Ga3AsTe2Se [Cm], holes | r²SCAN+SOC (remark: The undoped crystal's own electrons and holes change the coefficient by 10 μV/K or more up to 10¹⁸ per cm³ at 900 K, and the second set's often at heavier doping and lower temperature too. Those values hang on the gap, and on giving electrons and holes the same relaxation time. r2SCAN usually makes a gap too narrow. HSE06 gives these bands a gap of 1.31 eV) | thermoelectric power (TEP) at 600 K with doping of 1e+18 per cubic centimetre: 559 uV/K | thermoelectric power (TEP) at 600 K with doping of 1e+19 per cubic centimetre: 364 uV/K | thermoelectric power (TEP) at 600 K with doping of 1e+20 per cubic centimetre: 188 uV/K | thermoelectric power (TEP) at 600 K with doping of 1e+21 per cubic centimetre: 68 uV/K
cubic Ga4In3Sr11 [Fm-3m] | r2SCAN | per-axis rms displacement of Sr atoms from equilibrium at 0 K: 0.051 Å | per-axis rms displacement of In atoms from equilibrium at 0 K: 0.048 Å | per-axis rms displacement of Ga atoms from equilibrium at 0 K: 0.050 Å